the oxidation of the Ge–Si bond in Ge(SiH3)3-SiH3 (a cluster model of SiGe) by aqueous H2O2 in the presence of NH3 (3 additional explicit water molecules, 1 M preassociated etchant, stepwise oxidation) was studied in ωB97M-V/SMD//B3LYP-D4 (remark: this method missed its lab check), where its electronic energy of the reactant complex relative to the isolated reactants equals -27.6 kJ mol⁻¹, its electronic energy of the first transition state (Si-O bond formation) relative to the separated reactants equals -2.9 kJ mol⁻¹, its electronic energy of the first intermediate relative to the separated reactants (with the bond whole) equals -18.1 kJ/mol, its relative electronic energy of TS2 (Ge-Si scission, separated reactants as zero) equals -5.1 kJ mol⁻¹, its electronic energy of the second intermediate relative to the separated reactants (with the bond broken and nothing in its place) equals -32.2 kJ/mol and its electronic energy of the third transition state relative to the separated reactants (Ge-O forms and O-O breaks) equals 2.7 kJ/mol.